formula	symmetry	case	method	remark	result
α-Al2O3	R-3c	Cl atom occupying an O lattice site (ClO), spin magnetic moments of 1 and 0 μB in charge states 0 and -1, respectively	HSE06	one charge is never the lowest (negative U); from an extrapolated curve; such barriers missed their lab check, and real ones can be far lower	classical e⁻ capture barrier (CCD curve crossing, q_initial = 0) 0.10 eV; Marcus barrier for electron capture in charge state 0 0.11 eV
the reaction SiH3CH3* → CH3* + SiH3* on Si-terminated tetragonal MoSi2(112) precovered with 12.1 O per nm²	-	1.24 nm² cell	harmonic transition-state theory on optB88-vdW//rev-vdW-DF2	the same calculation in rev-vdW-DF2 missed its lab check on clean surfaces' barriers; the layer has a lower arrangement that the search missed; the surface itself rearranges; may include a further rebuilding of the surface; only an estimate, as no saddle converged	log10 of the reactive sticking coefficient at 300 °C, neglecting site blocking by the layer -11.8
amorphous indium gallium oxide with an atomic In:Ga ratio of 1:5	-	O atom (bonded to 1 In and 2 Ga; 3.60 Å from the defect) at interstitial H (charge -1; as a hydroxyl; nearest metals Ga at 2.6 Å, In at 2.7 Å, Ga at 2.8 Å, Ga at 3.1 Å and Ga at 3.2 Å)	HSE06 on r2SCAN geometries	such values missed their lab check; a learned potential made the glass; metals trap two of the electrons, and in HSE06 such forms are almost never as stable as charge +1; includes a lasting rearrangement of the glass	¹⁷O quadrupolar coupling constant C_Q 4.79 MHz
reaction Ir(MeCp)(cod)* → Ir(cod)* + (MeCp)* on Ir(111) precovered with 7.4 O per nm²	-	1.61 nm² cell, cod: 1,5-cyclooctadiene	optB88-vdW//rev-vdW-DF2	the same calculation in rev-vdW-DF2 missed its lab check on clean surfaces' barriers; includes a transfer of charge that depends on the cell, and is probably overstated; DFT didn't follow the whole path	intrinsic activation energy of the surface step, from the adsorbed reactant 1.34 eV